Simulation summary

HSE06 ΔSCF on r2SCAN+rVV10 geometries predicts that a surface Hf atom (bonded to 6 O, and to N of the adsorbate; 1.7 Å below the adsorbate-free surface's top heavy atom; one of 2 alike) beside the adsorbed product of the step O-H* + Hf(NEt2)4 → O-Hf(NEt2)3* + HNEt2 on hydroxylated monoclinic HfO2(-111), with 2.3 terminal OH and 2.3 bridging OH per nm² (coverage 0.76 per nm²) (remark: its lab check passed, but had no case like this; its calibration, in a metal, may not carry over; the product may have lower forms; less sure for a transition metal in a compound) has a BE(Hf 4f7/2) relative to E_vac of the surface prior to adsorption (single-line experimental calibration) of 21.36 eV.